Simulation summary

Li2PbGeS3Se in Cm, -1% biaxial strain in the (010) plane by DFT (r2SCAN) -> d_max from Li to its first coordination shell 2.580 Å, strain component in the direction normal to (010) 0.733 %